Computed values

tetragonal Al4ThC4 in I4/m
functional: r2SCAN meta-GGA
frequency shift per unit pressure of the highest Gamma-point phonon: 5.69 cm⁻¹ per GPa
−∂ln ω/∂ln V of the highest-frequency phonon at Γ: 1.21
pressure-induced shift rate of the highest-frequency Raman peak: 5.69 cm⁻¹ per GPa
lowest mode Grüneisen parameter among Γ-point phonons above 50 cm⁻¹: 0.42
bulk modulus K under hydrostatic loading: 172 GPa
maximum phonon frequency ω_max at the Gamma point (no NAC): 811 1/cm